formula	space group	case	functional	result
NiFe	No. 187	(11-20) surface, 4.9 Å thick	PBEsol	mean NN distance 2.394 angstrom; slab thickness between the outermost nuclei 3.616 angstrom; shortest nearest-neighbor distance 2.386 angstrom
TaN (tantalum nitride)	No. 189	(10-10) surface, 7.5 Å thick	PBEsol	mean NN distance 2.076 angstrom; slab thickness between the outermost nuclei 5.594 angstrom; shortest nearest-neighbor distance 2.044 angstrom
MgSiN2 (magnesium silicon nitride)	No. 166	(10-10) surface, 5.7 Å thick	PBEsol	mean NN distance 1.884 angstrom; slab thickness between the outermost nuclei 5.511 angstrom; shortest nearest-neighbor distance 1.728 angstrom
orthorhombic lanthanum scandate	No. 62	(100) surface, 11.5 Å thick	PBEsol	mean NN distance 2.111 angstrom; slab thickness between the outermost nuclei 10.37 angstrom; shortest nearest-neighbor distance 1.981 angstrom
GaSn	-	(100) film, about 11 Å thick, with Pb for the outermost Sn	PBE	mean NN distance 3.051 angstrom; thickness between the outermost atoms 9.606 angstrom; separation between a replacement atom and the closest atom in the rest of the thin film 3.070 angstrom
CdHgZnTe3	Cm	(010) surface, 4.6 Å film	PBE	mean NN distance 2.677 angstrom; slab thickness between the outermost nuclei 2.795 angstrom; shortest nearest-neighbor distance 2.596 angstrom
In2GaAs3	No. 119	(100) surface, 4.2 Å thick	PBEsol	mean NN distance 2.507 angstrom; slab thickness between the outermost nuclei 3.069 angstrom; shortest nearest-neighbor distance 2.402 angstrom
MoCo2B4	No. 71	(100) surface, 7.6 Å thick	PBE	mean NN distance 1.919 angstrom; slab thickness between the outermost nuclei 6.085 angstrom; shortest nearest-neighbor distance 1.716 angstrom